Calculated properties

We ran DFT-PBEsol on Tl2PbSe3 [C2/m] and found that its density is 8.704 g/cm^3, its mean distance to the closest neighbouring atom is 2.939 Å, its cell length a is 13.49 Å, its b lattice parameter is 5.878 Å, its c-axis length is 8.693 Å and its β (conventional cell) is 109.2 °.
We ran r2SCAN+rVV10 on Ge4Sb2Se7 [R-3m] and found that its density is 5.792 g/cm^3, its mean distance to the closest neighbouring atom is 2.787 Å, its cell length a is 3.984 Å, its c-axis length is 68.01 Å and its mean radius of the first coordination shell around the selenium site is 2.831 Å.
When the Fe-Cu compound FeCu2 [Fmmm] is calculated with DFT-PBEsol (remark: not the ground state), the density is 9.014 g/cm^3, the mean distance to the closest neighbouring atom is 2.475 Å, the cell length a is 3.483 Å, the b lattice parameter is 3.519 Å, the c-axis length is 11.00 Å and the mean distance between the copper site and the 12 closest atoms is 2.517 Å.
We ran DFT-HSE06 on the scandium lithium silver telluride Sc2LiAgTe4 [Ima2] and found that its density is 5.568 g/cm^3, its mean distance to the closest neighbouring atom is 2.819 Å, its cell length a is 9.910 Å, its b lattice parameter is 9.893 Å, its c-axis length is 8.701 Å and its mean distance between the tellurium site and the 5 closest atoms is 2.892 Å.